{"formula": "V2OH2F2", "sg": "C2/c", "xc": "DFT (r2SCAN)", "average bond length from F to its 2 closest atoms [Å]": 2.068, "average bond length from H to its 2 closest atoms [Å]": 1.776}
{"formula": "(11-20) IrPd5 surface", "sg": "P-6m2", "case": "6.8 Å film", "xc": "hybrid DFT (HSE06)", "average DOS within approximately ±0.2 eV of the Fermi level [states/eV per atom]": 1.069}
{"formula": "CaIn6Sn", "sg": "P4/mmm", "case": "Cd_In (site 1 of 2), 1 in 24", "xc": "N12", "substitution energy E_sub [eV]": 0.14}
{"formula": "CuNi3Sb4Sr2", "sg": "C222", "case": "Pt_Ni (5-fold site), 1 in 9", "xc": "optB86b-vdW", "average DOS within approximately ±0.4 eV of the Fermi level [states/eV per atom]": 0.478}